Computed values

Pt3Tc on amorphous SiO2; r2SCAN with HSE06 band edges (remark: a learned potential made the glass; doubtful); hole Schottky barrier: 4.31 eV
cubic Ar(110)/rhombohedral KLaS₂(101̄4); r2SCAN+rVV10 with HSE06 band edges; band offset VBM(Ar) − VBM(KLaS₂): -5.62 eV; band offset CBM(Ar) − CBM(KLaS₂): 1.35 eV
cubic LaAlO₃(110)/orthorhombic PtO₂(110); r2SCAN+rVV10 with HSE06 band edges; band offset VBM(LaAlO₃) − VBM(PtO₂): -0.980 eV; band offset CBM(LaAlO₃) − CBM(PtO₂): 1.78 eV
W₀.₂₅Mo₀.₇₅Te₂/PtSe₂ heterobilayer; r2SCAN+rVV10; binding energy E_b: 16.2 meV/Å²; interfacial distance: 3.66 Å; interface dipole energy: -0.190 eV